DFT results

We ran r²SCAN on tetragonal Rh₂Ti₃ (No. 123) (remark: the crystal is unstable) and found that its energy release (−ΔE) on reactive uptake of H₂ is 1.61 eV per molecule.
We ran r²SCAN on tetragonal MoNb₅Sb₂ (No. 140) (remark: the crystal is unstable) and found that its energy release (−ΔE) on reactive uptake of H₂ is 1.15 eV per molecule.